DFT results

AlInPd2 (space group P4/mmm) by r2SCAN => Fermi-level density of states 0.31 per eV per atom
TiTaGe2Sb2 (space group P4mm) by r2SCAN => number of 3d electrons per titanium atom in filled states 3.1, centroid of the occupied Ti 3d PDOS (EF = 0) -1.72 eV, number of 5d electrons per tantalum atom in filled states 4.2, centroid of the occupied Ta 5d PDOS (EF = 0) -2.63 eV, number of 4s electrons per germanium atom in filled states 1.3, centroid of the occupied Ge 4s PDOS (EF = 0) -8.98 eV
Rb4AuOBr (space group I4mm) by r2SCAN+rVV10 => minimum rubidium–oxygen bond distance d_min 2.66 Å, minimum rubidium–gold bond distance d_min 3.47 Å, minimum rubidium–bromine bond distance d_min 3.47 Å
Tl2YUS4 (space group P2/m) by r2SCAN+rVV10 => mean atomic volume 26.4 Å³ per atom
In5TlS6 (space group P21/m) by r2SCAN+rVV10 => band gap pressure coefficient -79.0 meV/GPa, calculated slope of Eg versus the natural logarithm of volume 3.17 eV, calculated change in the smallest direct energy gap per unit volumetric strain 3.25 eV, bulk modulus of elasticity 40.1 GPa
Na2SeO4 (space group Fddd) by r2SCAN => elastic constant C11 78.8 GPa, elastic constant C12 25.0 GPa, elastic constant C13 29.8 GPa, elastic constant C22 69.3 GPa, elastic constant C23 13.6 GPa, elastic constant C33 114 GPa
KIrZnH6 (space group P312) by r2SCAN shifted to the HSE06 gap+SOC => n(0) 1.92, optical dielectric constant 3.68, 589 nm refractive index 1.96, long-wavelength birefringence 0.165, optical birefringence at 589 nm 0.190, Abbe number 28
Ba3PuSe7 (space group Imm2) by r2SCAN+rVV10 => fully spin-polarised energy range at the top of the valence band 0.18 eV, spin splitting between the conduction band edges 0.47 eV